First-principles data

We ran DFT (LDA) on an ordered AlP0.25As0.75(11-20) slab [No. 156] (t_film = 6.0 Å) and found that its computed Eg (direct) is 1.141 eV.

We ran DFT (LDA) on ordered In0.75Ga0.25Se0.5S0.5 [No. 6] and found that its computed Eg (direct) is 0.440 eV.

We ran DFT-HSE06 on an ordered PdTe0.5SeS0.5(100) slab [No. 4] (t_film = 6.1 Å) and found that its computed Eg (direct) is 1.560 eV.

When SrScAgTe3 [No. 11] is calculated with DFT-HSE06, the computed Eg (direct) is 1.122 eV.

We ran PBE0@PBE on SnSSe [No. 186] and found that its computed Eg (direct) is 2.459 eV.

We ran vdW-DF3-opt1 on Ca2MgSe3 [No. 71] and found that its computed Eg (direct) is 2.390 eV.

When Rb2AgNbS4 [No. 70] is calculated with DFT-HSE06, the computed Eg (direct) is 3.167 eV.

When a Sc2Zr2O7(010) slab [No. 12] (t_film = 4.4 Å) is calculated with HSE12, the computed Eg (direct) is 5.524 eV.

We ran DFT-r2SCAN on a Ba3NF3(010) slab [No. 11] (t_film = 4.0 Å) and found that its computed Eg (direct) is 1.350 eV.

We ran DFT-PBEsol on the (100) surface of PbTi2O5 [Pmmn] (9.3 Å film) and found that its computed Eg (direct) is 2.510 eV.

We ran HISS on the (001) surface of InGa2AlO6 [C2/c] (7.8 Å film) and found that its computed Eg (direct) is 3.893 eV.

When a CsLuTe2(11-20) slab [No. 194] (t_film = 8.8 Å) is calculated with DFT-r2SCAN, the computed Eg (direct) is 2.131 eV.

We ran DFT-HSE06 on the (100) surface of SnHg3Se4 [I-42m] (6.3 Å film) and found that its computed Eg (direct) is 2.350 eV.

When a sheet of HfZr2S6 [P-31m] (2 layers) is calculated with HSE06+D3, the computed Eg (direct) is 2.414 eV.

When an ordered Hg0.5Zn0.5O(11-20) slab [No. 166] (t_film = 9.6 Å) is calculated with SCAN+rVV10, the computed Eg (direct) is 1.374 eV.

We ran DFT-HSE06 on a two-dimensional structure of PtTeCl2 [No. 2] (1L nanosheet) and found that its computed Eg (direct) is 2.357 eV.